DFT results

## GeI<sub>6</sub>Na<sub>2</sub>Sr (space group R3), on the lattice of Na2SrSnI6
r2SCAN meta-GGA results
remark: without LO-TO splitting
top optical phonon: 143 cm-1

## Al<sub>4</sub>IrTi (space group Cmmm)
PBEsol+DMFT results
largest lasting moment of a d shell in the paramagnet: 0.314 μB
largest instantaneous moment of a d shell: 1.651 μB
mass enhancement of the quasiparticles: 1.179

## zinc-blende CdTe (space group F-43m), at 1 GPa
HSE06 hybrid DFT results
calculated smallest direct gap: 1.609 eV
experimental value: CdTe (zincblende, F-43m) at ambient pressure: band gap 1.49 eV (298 K, direct)

## HfMgN<sub>4</sub>TiZn (space group P2/m), +2.4% biaxial strain in the (001) plane
TPSS results
calculated smallest direct gap: 0.848 eV

## AlIn<sub>2</sub>N<sub>4</sub>Sc (space group P2/m)
r2SCAN meta-GGA results
lowest optical phonon at the zone centre (negative if imaginary): 125.5 cm⁻¹
mean lattice thermal conductivity at 300 K: 4.883 W/(m K)
mean lattice thermal conductivity at 300 K with a single isotope of each element: 4.885 W/(m K)

## RaMgPH (space group P3m1), -1% biaxial strain in the (0001) plane
r2SCAN+D3(BJ) results
lowest optical phonon at the zone centre (negative if imaginary): 124.8 cm⁻¹
mean electronic relative permittivity: 6.691
long-wavelength refractive index (mean over directions): 2.587
birefringence (extraordinary less ordinary index): -0.055

## S<sub>2</sub>Te<sub>2</sub>VW (space group P3m1)
rVV10 results
remark: without LO-TO splitting
top optical phonon: 370 cm-1

## SrIn2S2Se2 (space group Cccm)
rev-vdW-DF2 results
remark: doubtful: it includes the strain energy of another functional's geometry
energy of formation: -1.09 eV/atom

## InAl4P5 (space group Imm2)
DFT (PBEsol) results
remark: doubtful
mean electron mass: 0.34 m_e

## Sn<sub>2</sub>S<sub>3</sub> (ditin trisulfide) (space group P-3m1), on the lattice of Sn2Se3
DFT-LDA results
density of states within about 0.2 eV of the Fermi level: 0.354 states/eV per atom

## Ag1 Be1 Cu1 S4 Si1 (space group I-4)
r2SCAN+D3(BJ) results
volume: 17.6 Å³/atom

## Cu<sub>3</sub>LaSi (space group P4mm)
DFT (PBEsol) results
energy of formation: -0.35 eV/atom

## Pt3Ni2Au (space group P4/mmm), at 2.5 GPa
PBEsol+SOC results
net moment: 0.30 μB/atom

## ReSeTe (space group P3m1), on the lattice of CrSeTe
DFT-LDA results
net moment: 0.32 μB/atom

## FeMn<sub>2</sub>Nb<sub>3</sub>Ru<sub>6</sub> (space group Immm)
PET-OMat-S (machine-learned potential) results
transverse speed of sound in a polycrystal: 2.989 km/s
elastic Debye temperature: 404.9 K

## Be<sub>2</sub>CdSSe<sub>3</sub>Te<sub>2</sub>Zn<sub>3</sub> (space group P1)
r2SCAN+SOC results
energy of mixing from Be2Zn3CdSe4Te2 and Be2Zn3CdS4Te2 in the P1 structure: 2.019 meV/atom